crystal	space group	case	functional	remark	result
HfZrVTe6	Cm	spins alternating (001) planes	HSEsol	-	largest on-site spin moment 2.048 μ_B
monoclinic Ge2 Sn1 Te4	C2/m	under biaxial strain of -2.4% in the (001) plane, other dimensions fixed	DFT-r2SCAN	-	average nearest-neighbor distance 2.875 Å; shortest center-to-vertex distance in the Te coordination polyhedron 2.799 Å; longest Te bond length in the first coordination shell 3.059 Å
CdCo3O4	R-3m	-	DFT-PBEsol	-	ρ 7.278 g/cm3; average nearest-neighbor distance 2.163 Å; lattice constant a 5.947 Å; c 7.894 Å; ⟨d⟩ from the Co site to its 6 NNs 2.163 Å
Ca2WInO6	Fm-3m	at 4 GPa	TM	-	V/N 12.9 Å^3/atom
orthorhombic Ni3 Sb1 Sn2	Cmcm	-	DFT-HSE06	-	average DOS within approximately ±0.4 eV of the Fermi level 0.335 states/eV per atom
MnFe2In	P4/mmm	-	DFT-PBEsol	-	ρ 8.567 g/cm3; average nearest-neighbor distance 2.629 Å; lattice constant a 3.718 Å; c 3.947 Å; ⟨d⟩ from the In site to its 12 NNs 2.684 Å
tetragonal Mg2 N4 Si1 Sn1	I-4	(001) in-plane biaxial strain of -1.5%	DFT-PBEsol	-	V/N 12.1 Å^3/atom
monoclinic H1 I1 O1 Sr1	C2/m	-	DFT-PBEsol	-	B0 25 GPa
monoclinic Na1 Rb1 S2 Zn1	C2/c	-	AM05	-	effective mass of electrons 0.26 mₑ
cubic Hg3 S4 Sn1	P-43m	(001) in-plane biaxial strain of -1%	DFT-r2SCAN	-	strain energy per atom 0.519 meV per atom; average in-plane stress (σxx + σyy)/2 (tensile > 0) -0.300 GPa
tetragonal Mo3 Ti5	P4/mmm	-	DFT-HSE06	-	V/N 16.3 Å^3/atom
monoclinic Al1 Ta5	C2/m	-	SCAN	-	average DOS within approximately ±0.2 eV of the Fermi level 0.783 states/eV per atom
tetragonal Ge1 N8 Si4 Zr1	I-4	-	DFT-PBEsol	-	effective mass of electrons 0.50 mₑ
orthorhombic Ba3 O9 Ti2 Zr1	Pmm2	(010) in-plane biaxial strain of +3%	DFT-r2SCAN	-	V/N 14.2 Å^3/atom
Ni7Sn	P-6m2	-3.6% biaxial strain in the (0001) plane, other dimensions held	DFT-PBEsol	-	average DOS within approximately ±0.2 eV of the Fermi level 1.468 states/eV per atom; spin polarization ratio near the Fermi energy -51.13 %; largest on-site spin moment 0.411 μ_B; strain energy per atom 50.53 meV per atom; average in-plane stress (σxx + σyy)/2 (tensile > 0) -21.36 GPa
TiPtAl2	P21/m	-	HSE12s	-	computed bandgap 0.00 eV
triclinic C8H5ClN4	P-1	under biaxial strain of +1% in the (001) plane, other dimensions fixed	HSE06+D3(BJ)	doubtful: a control may not isolate what it is meant to, or may not be quite as described	computed bandgap 3.92 eV
orthorhombic Ge1 Si8 Sn1	Imm2	-	DFT-PBEsol	-	E_f 0.06 eV per atom
Sc3Zn	Pm-3m	-	DFT-r2SCAN	-	lowest ω_opt(Γ) (< 0 if imaginary) 132.2 cm⁻¹
cubic Be1 Se4 Zn3	P-43m	+3% uniaxial deformation along [001], cell otherwise fixed	DD-r2SCANH	-	computed Eg^dir 3.174 eV
monoclinic Br2 H2 Hf2 Se1 Te1	Pm	-	evGW0@PBEsol	-	computed Eg^dir 2.711 eV; median ħω of optical transitions 6.055 eV
rhombohedral F6 Re1	R-3	under 2 GPa pressure	r2SCAN+D3(BJ)	-	largest on-site spin moment 0.530 μ_B
monoclinic K2 Nb1 O6 Ta1	Cm	+2% strain applied along the [001] axis	WC	doubtful	effective mass of electrons 0.58 mₑ
trigonal Hg3 S2 Te2 Zn1	P3m1	(0001) in-plane biaxial strain of -1.2%	DFT-PBEsol	-	strain energy per atom 2.332 meV per atom; average in-plane stress (σxx + σyy)/2 (tensile > 0) -1.047 GPa